- In(NMe2)3 adsorbed on bare Cu(111), undissociated, 0.67 molecules/nm²: r2SCAN+rVV10 shortest In(adsorbate)-Cu(surface) bond length 2.44 Å, shortest N(adsorbate)-Cu(surface) bond length 2.13 Å, largest change in indium-nitrogen bond length on adsorption 0.182 Å, largest change in carbon-nitrogen bond length on adsorption 0.021 Å